DFT results

compound & symmetry & theory & remark & reaction energy for release of solid selenium [eV per Se atom] \\
\hline
In₂Se₃ & P-3m1 & r2SCAN+rVV10 & the crystal is unstable & 0.65 \\
LaSbSe & C2/m & r2SCAN+rVV10 & - & 2.27 \\